{"formula": "CdSe(0001)–VCoSi interface", "xc": "r²SCAN with HSE06 band edges", "remark": "this method failed its lab check", "n-type Schottky barrier [eV]": -0.43, "p-type Schottky barrier [eV]": 1.84}
{"formula": "CoAl(100) on La4Ti3O12(0001)", "xc": "r²SCAN+rVV10 with HSE06 band edges", "remark": "this method failed a lab check: a barrier's change between two metals on one substrate", "n-type Schottky barrier [eV]": 0.63, "p-type Schottky barrier [eV]": 3.86}
{"formula": "3C-SiC(001)–NiZn interface", "xc": "r²SCAN with HSE06 band edges", "remark": "this method failed its lab check", "n-type Schottky barrier [eV]": 0.56, "p-type Schottky barrier [eV]": 1.66}
{"formula": "H_i at the Al(001)/As-terminated GaAs(001) interface", "case": "1.56·10¹⁴ at./cm²", "xc": "r²SCAN", "remark": "an idealized interface; this method failed its lab check on Si and Ge", "n-type Schottky barrier height [eV]": 0.49, "SBH for holes [eV]": 0.47}
{"formula": "V5Si3(110) on SiC(100) [F-43m]", "xc": "r²SCAN+rVV10 with HSE06 band edges", "remark": "this method failed a lab check: a barrier's change between two metals on one substrate", "n-type Schottky barrier [eV]": 0.50, "p-type Schottky barrier [eV]": 1.73}
{"formula": "Si(001)–Mo3Si interface, with segregated Zn", "xc": "r²SCAN with HSE06 band edges", "remark": "this method failed its lab check", "n-type Schottky barrier [eV]": 0.54, "p-type Schottky barrier [eV]": 0.58}
{"formula": "a-Y0.7B0.3O1.09N0.27 deposited on 4H-SiC", "xc": "r²SCAN with hybrid band edges", "remark": "a learned potential made the glass; this method failed a lab check: barrier for electrons", "barrier height for electrons going from 4H-SiC to Y0.7B0.3O1.09N0.27 [eV]": 0.305}
{"formula": "WSi2(001) on In2O3(100)", "xc": "r²SCAN+rVV10 with HSE06 band edges", "remark": "this method failed a lab check: a barrier's change between two metals on one substrate", "n-type Schottky barrier [eV]": -0.34, "p-type Schottky barrier [eV]": 2.95}
{"formula": "amorphous Si0.9Al0.1O1.19N0.51 on GaN", "xc": "r²SCAN with hybrid band edges", "remark": "a learned potential made the glass; this method failed a lab check: barrier for electrons", "barrier height for electrons going from GaN to Si0.9Al0.1O1.19N0.51 [eV]": 3.015}
{"formula": "CuZn(110)/corundum-structured Al2O3(0001) interface", "xc": "r²SCAN+rVV10 with HSE06 band edges", "n-type Schottky barrier [eV]": 5.06}
{"formula": "Ti5Ge3 on O-terminated diamond(111)", "xc": "r²SCAN with HSE06 band edges", "remark": "this method failed its lab check", "n-type Schottky barrier [eV]": 3.19, "p-type Schottky barrier [eV]": 2.10}
{"formula": "ZnO(000-1)–YGa2 interface", "xc": "r²SCAN with HSE06 band edges", "remark": "this method failed its lab check", "n-type Schottky barrier [eV]": -0.02, "p-type Schottky barrier [eV]": 2.52}
{"formula": "VTc(110) on cubic LaAlO3(110)", "xc": "r²SCAN+rVV10 with HSE06 band edges", "remark": "this method failed a lab check: a barrier's change between two metals on one substrate", "n-type Schottky barrier [eV]": 0.98, "p-type Schottky barrier [eV]": 3.89}
{"formula": "V3B2(201) on Bi2MoO6(100)", "xc": "r²SCAN+rVV10 with HSE06 band edges", "remark": "this method failed a lab check: a barrier's change between two metals on one substrate", "n-type Schottky barrier [eV]": 0.17, "p-type Schottky barrier [eV]": 2.88}
{"formula": "AlN(0001)–Y5Sn3 interface", "xc": "r²SCAN with HSE06 band edges", "remark": "this method failed its lab check", "n-type Schottky barrier [eV]": 2.14, "p-type Schottky barrier [eV]": 3.47}
{"formula": "substitutional Co on the Ti site at the C49-TiSi2(010)/Si(001) interface", "case": "1.69·10¹⁴ at./cm²", "xc": "HSE06", "remark": "another sort of site lies lower; a lone dopant may differ; an idealized interface; the same calculation in r2SCAN failed its lab check", "n-type Schottky barrier height [eV]": 0.60, "SBH for holes [eV]": 0.55}